{"compound": "Ni4LuAs2", "space_group": "P42/mnm", "method": "r2SCAN", "color coordinate L*": 75, "redness (a*)": 3, "b* value": 5, "chroma C*": 6}
{"compound": "TiCs2S3", "space_group": "Cmcm", "method": "r2SCAN+rVV10", "cell volume per atom [Å³/atom]": 30.6}